First-principles data

[GGA-PBE] Au3Ag3Sn2 in Amm2, -2.4% biaxial strain in the (001) plane: distance from Au to its farthest first-shell neighbor = 3.138 Å, strain perpendicular to the (001) plane = 3.623 %
[GGA-PBE] PdAuSn8 in C222, biaxial ε_∥ = +1.5%, (001) plane: distance from Au to its farthest first-shell neighbor = 2.951 Å, strain perpendicular to the (001) plane = -1.374 %
[GGA-PBE] AuSn8Sb in C222, biaxial ε_∥ = -1.5%, (001) plane: distance from Au to its farthest first-shell neighbor = 2.934 Å, strain perpendicular to the (001) plane = 1.727 %